First-principles data

When Al2 Mg2 Se3 Te2 [P-3m1] is calculated with GAM, the effective mass of electrons is 0.32 m0. When a (110)-oriented surface of N1 Zn1 Zr3 [Cmcm] (film thickness 12.7 Å) is calculated with BEEF-vdW (remark: doubtful: it includes the strain energy of another functional's geometry), the surface energy is 2.03 J/m². We ran DFT-r2SCAN on a (100)-oriented surface of ordered In<sub>0.2</sub>Ga<sub>0.8</sub>Sb [Imm2] (film thickness 6.6 Å) and found that its electron affinity (EA) is 4.49 eV. We ran DFT (LDA) on Ag3 Al5 [P3m1] and found that its near-Fermi-level density of states (DOS, window half-width ≈ 0.4 eV) is 0.362 states/eV per atom. We ran DFT-r2SCAN on a (010)-oriented surface of ordered PbSe<sub>0.5</sub>Te<sub>0.5</sub> [C2/m] (film thickness 17.8 Å) and found that its surface energy is 0.29 J/m². We ran DFT-PBEsol on MgHgSn2As4 [I-4] and found that its calculated HOMO-LUMO gap is 0.000 eV. We ran DFT (LDA) on a (100)-oriented surface of ZnO (zinc oxide) [Pnma] (film thickness 14.2 Å) (remark: doubtful: it includes the strain energy of another functional's geometry) and found that its surface energy is 0.85 J/m². When As on the Te site (AsTe) (next to 3 Cd and 1 Mg) in Cd3 Mg3 S4 Te2 [P3m1] (1-in-8 replacement) is calculated with DFT-PBEsol (remark: doubtful: the moment doesn't fit the electron count, so bands are partly filled on this k-mesh), the total magnetization of the cell is 0.556 μ_B and the highest spin magnetic moment among all atomic sites is 0.145 μ_B. We ran OFR2 on TiAlNb2C4 [C2/m] (remark: doubtful: it includes the strain energy of another functional's geometry) and found that its formation enthalpy is -0.54 eV atom⁻¹. When Al1 Fe3 Nb2 [P6<sub>3</sub>/mmc] is calculated with MS1, the magnetization M is 0.73 μB per atom. When Co on the Fe site (CoFe) in NaFeO<sub>2</sub> (sodium ferrite) [Pc] (1-in-8 replacement) is calculated with optB88-vdW, the total magnetization of the cell is 1 μ_B and the highest spin magnetic moment among all atomic sites is 3.575 μ_B. We ran DFT-PBEsol on a (110)-oriented surface of ordered Hf<sub>0.5</sub>Ti<sub>1.5</sub>Cu [P4mm] (film thickness 4.2 Å) and found that its work function Φ is 4.09 eV. When Ge1 In1 La2 [Amm2] is calculated with DFT (LDA), the near-Fermi-level density of states (DOS, window half-width ≈ 0.2 eV) is 1.003 states/eV per atom and the avg. Fermi velocity v<sub>F</sub> is 2.347 10⁵ m/s. We ran PBEsol+DMFT on Se substituting for Cl in Rb2MnHgCl6 [I4/mmm] (1 in 18) (remark: not the ground state) and found that its largest screened d-shell local moment in the paramagnetic phase is 4.765 μ_B and its highest instantaneous on-site magnetic moment of the d electrons is 4.790 μ_B. We ran DFT-r2SCAN on ordered Mg<sub>0.2</sub>Zn<sub>0.8</sub>Pt [P4/mmm] and found that its cell volume per atom is 14.4 A^3/atom. When a slab cut parallel to the (100) plane of Mg3 Pt7 (~14 Å slab cut parallel to the {110} planes of the cubic parent structure) is calculated with DFT-HSE06, the work function Φ is 4.14 eV. We ran DFT-PBEsol on a neutral Zn antisite on the Ta site (ZnTa) in Fe1 Ir2 Ni1 Ta2 Zn2 [P-4m2] (32-site supercell, all Δμ = 0 relative to the elemental phases) and found that its formation energy is 1.17 eV. We ran DFT-r2SCAN on a neutral Si vacancy (VSi) (site 1 of 2) in C5 Si2 Ti2 W1 [R3m] (supercell size: 40 atoms) and found that its average outward movement of the atoms coordinating the defect site is 0.300 Å and its greatest distance moved by any host atom is 0.331 Å. We ran AM05 on Cd on the Zn site (CdZn) (12-fold site) in Pd4 Y1 Zn8 [C2/m] (1-in-16 replacement) and found that its near-Fermi-level density of states (DOS, window half-width ≈ 0.4 eV) is 0.440 states/eV per atom. We ran DFT-PBEsol on a (0001)-oriented surface of Co1 Cu2 Ni3 [P-3m1] (film thickness 12.2 Å) and found that its work function Φ is 5.32 eV. We ran DFT-HSE06 on a sheet of ZrTe (remark: doubtful) and found that its calculated widest band gap in the vicinity of the Fermi level is 0.239 eV and its calculated HOMO-LUMO gap is 0.239 eV. When the (110) surface of Hf2NbGa [P4/mmm] (9.7 Å film) is calculated with HISS (remark: doubtful: it includes the strain energy of another functional's geometry), the surface energy is 2.08 J/m². We ran TPSS on Mg2 Mo1 Se8 W1 [P2] (remark: doubtful: it includes the strain energy of another functional's geometry) and found that its formation enthalpy is -0.46 eV atom⁻¹. When a slab cut parallel to the (001) plane of Nb1 Ni2 (film thickness ~11 Å, plane indexed on the ordered lattice, V replacing the outermost Nb atoms) is calculated with DFT-HSE06, the work function Φ is 4.74 eV. When Sb on the Ge site (SbGe) in Ge1 H2 K3 N1 O3 [P-1] (1-in-4 replacement) is calculated with SevenNet-l3i5 (machine-learned potential), the ΔE<sub>sub</sub> is 2.00 eV. We ran DFT-HSE06 on a (010)-oriented surface of Cd1 S2 Se2 Zn3 [Cm] (film thickness 5.9 Å) and found that its calculated minimum direct energy gap is 2.959 eV. We ran DFT-PBEsol on Cd2 Cu4 Se1 Si2 Te7 [P1] and found that its cell volume per atom is 26.8 A^3/atom. When Ge2 Ni3 Sr1 [P6<sub>3</sub>/mmc] is calculated with DFT-r2SCAN, the formation enthalpy is -0.46 eV atom⁻¹. We ran HSEsol+SOC on a (101)-oriented surface of Ba1 Se4 Ti1 Zn1 [P4/nbm] (film thickness 9.6 Å) and found that its electron affinity (EA) is 3.34 eV. We ran evGW@r2SCAN on Pb3 S1 Se2 Sn1 Te1 [C2/m] and found that its calculated band gap is 0.33 eV. We ran DFT-HSE06 on a (100)-oriented surface of Cu2 La1 P2 [I4/mmm] (film thickness 7.7 Å) and found that its calculated band gap is 0.00 eV. When Au on the Ag site (AuAg) in Ag1 Ga2 Pt1 Sr1 [Cmme] (1-in-6 replacement) is calculated with SCAN+rVV10, the near-Fermi-level density of states (DOS, window half-width ≈ 0.4 eV) is 0.484 states/eV per atom.